HSE06 gives NbNiCuIn (#216) a lowest optical phonon at the zone centre (negative if imaginary) of 140.1 cm⁻¹.
HSE06 predicts that Ni4LiSb (#12) has a lowest optical phonon at the zone centre (negative if imaginary) of 118.6 cm⁻¹.
r2SCAN gives LiICl2 (#194) a lowest optical phonon at the zone centre (negative if imaginary) of -31.21 cm⁻¹.
rVV10 gives FeGa2O4 (#164) a lowest optical phonon at the zone centre (negative if imaginary) of 73.30 cm⁻¹.
HSE06 predicts that CaYCuZn (#216) has a lowest optical phonon at the zone centre (negative if imaginary) of 71.14 cm⁻¹.
SevenNet-l3i5 (machine-learned potential) gives NbPtCu2 (#123) (remark: doubtful: it relaxed to a cell whose proportions differ from the given one's by over 8%) a lowest optical phonon at the zone centre (negative if imaginary) of -63.56 cm⁻¹.
MACE-MPA-0 (machine-learned potential) gives LaYGaGe (Amm2) a lowest optical phonon at the zone centre (negative if imaginary) of 80.18 cm⁻¹.
HSE06 gives TaPt2 (#71) (under +2.4% shear between [100] and [010]) a lowest optical phonon at the zone centre (negative if imaginary) of 108.0 cm⁻¹.
PET-OMAD-S (machine-learned potential) predicts that epsilon1-Cu3Ge ((010) in-plane biaxial strain of +3%, no out-of-plane cell relaxation) has a lowest optical phonon at the zone centre (negative if imaginary) of 73.08 cm⁻¹.
PET-MAD-S 1.6 (machine-learned potential) predicts that CaHe2TiF6 (#225) has a lowest optical phonon at the zone centre (negative if imaginary) of 64.83 cm⁻¹.
r2SCAN predicts that Rb2Na2SeTe (#99) (in the K2Na2SeTe lattice) has a lowest optical phonon at the zone centre (negative if imaginary) of 58.34 cm⁻¹, a mean electronic relative permittivity of 3.759, a long-wavelength refractive index (mean over directions) of 1.939 and a birefringence (extraordinary less ordinary index) of -0.008.
PET-OMAD-S (machine-learned potential) predicts that stannite Cu2CdGeSe4 (I-42m) (-3.6% biaxial strain in the (001) plane, other dimensions held) has a lowest optical phonon at the zone centre (negative if imaginary) of 29.27 cm⁻¹.
HSE12 predicts that WMoIrCu (Pmmm) has a lowest optical phonon at the zone centre (negative if imaginary) of 117.4 cm⁻¹.
SOGGA gives Tl2ZrF6 (#164) (under 5 GPa) a lowest optical phonon at the zone centre (negative if imaginary) of 53.20 cm⁻¹, a mean electronic relative permittivity of 3.407, a long-wavelength refractive index (mean over directions) of 1.846 and a birefringence (extraordinary less ordinary index) of -0.052.
PET-MAD-S 1.6 (machine-learned potential) predicts that Zr3Ti6CN2 (#12) (biaxial ε_∥ = +1.6%, (001) plane) has a lowest optical phonon at the zone centre (negative if imaginary) of 129.5 cm⁻¹.
PBEsol gives NbPd2Al (#123) (under 2 GPa) a lowest optical phonon at the zone centre (negative if imaginary) of 119.1 cm⁻¹.
PBEsol gives SrZnCuGe2 (#119) (remark: doubtful: two programs disagree under PBEsol) a lowest optical phonon at the zone centre (negative if imaginary) of 48.97 cm⁻¹.
PET-OMat-S (machine-learned potential) gives Sc3FeO (Pm-3m) (-1% biaxial strain in the (111) plane) a lowest optical phonon at the zone centre (negative if imaginary) of 138.7 cm⁻¹.
HSE06 predicts that CsKPdGe2 (#187) (biaxial ε_∥ = -1%, (10-10) plane) has a lowest optical phonon at the zone centre (negative if imaginary) of 19.11 cm⁻¹.
BEEF-vdW gives Hf2Si (#140) (biaxial ε_∥ = +2.4%, (001) plane) a lowest optical phonon at the zone centre (negative if imaginary) of 103.0 cm⁻¹.
r2SCAN gives BaSWO6 (#143) a lowest optical phonon at the zone centre (negative if imaginary) of 42.31 cm⁻¹, a mean electronic relative permittivity of 3.228, a long-wavelength refractive index (mean over directions) of 1.797 and a birefringence (extraordinary less ordinary index) of -0.240.
PBEsol gives In4GaSb5 (#44) ((001) in-plane biaxial strain of +2.4%, no out-of-plane cell relaxation) a lowest optical phonon at the zone centre (negative if imaginary) of 37.18 cm⁻¹.
HSE06 gives NiAs-type SnCu (biaxial ε_∥ = -1%, (0001) plane) a lowest optical phonon at the zone centre (negative if imaginary) of 103.6 cm⁻¹.
PET-OMAD-S (machine-learned potential) predicts that HgSn3Te3Se (#38) (in the PbSn3Te3Se lattice) has a lowest optical phonon at the zone centre (negative if imaginary) of -55.29 cm⁻¹.
r2SCAN gives 6H-SiC a lowest optical phonon at the zone centre (negative if imaginary) of 147.4 cm⁻¹, a mean lattice thermal conductivity at 300 K of 356.5 W/(m K), a lattice thermal conductivity across the c axis at 300 K of 404.1 W/(m K), a lattice thermal conductivity along the c axis at 300 K of 261.3 W/(m K) and a mean lattice thermal conductivity at 300 K with a single isotope of each element of 402.4 W/(m K). When SiC (P63mc) is measured, the thermal conductivity is 490 W/(m K) (6H, 300 K), the thermal conductivity is 4.9 W/(cm K) (6H, single crystal, in the basal plane, 300 K, n-type, N impurity 1e17 per cm3, longitudinal heat flow) and the thermal conductivity is 273 W/(m K) (6H, single crystal, along c, 300 K, semi-insulating).
PBEsol gives Sr4SbAs (#123) a lowest optical phonon at the zone centre (negative if imaginary) of 56.49 cm⁻¹, a resistivity from phonons at 300 K (in the basal plane) of 26.82 μΩ cm, a resistivity from phonons at 300 K (along c) of 26.40 μΩ cm, an electron-phonon coupling constant λ of 0.182 and an electrons' mean free path at 300 K of 10.74 nm.
r2SCAN gives Zr2Ir3Al2 (R-3m) a lowest optical phonon at the zone centre (negative if imaginary) of 79.29 cm⁻¹.
PET-MAD-S 1.6 (machine-learned potential) gives ZnSiN2 (#156) a lowest optical phonon at the zone centre (negative if imaginary) of 180.2 cm⁻¹.
r2SCAN predicts that Ti5Ga (#65) (uniaxial [001] strain of +2%) has a lowest optical phonon at the zone centre (negative if imaginary) of 165.3 cm⁻¹.
PBEsol gives NiAgSn8 (#21) a lowest optical phonon at the zone centre (negative if imaginary) of 37.07 cm⁻¹.
rVV10 gives NiPSe3 (#12) (biaxial ε_∥ = +1.2%, (001) plane) (remark: not the ground state) a lowest optical phonon at the zone centre (negative if imaginary) of 67.57 cm⁻¹.
PBEsol predicts that MgHgZn3S5 (#160) has a lowest optical phonon at the zone centre (negative if imaginary) of 27.10 cm⁻¹.